Cu$_{2}$MoTaTi$_{2}$ [P4mm, #99], 1:1 superlattice by SevenNet-l3i5 (machine-learned potential) -> elastic Debye temperature 292.3 K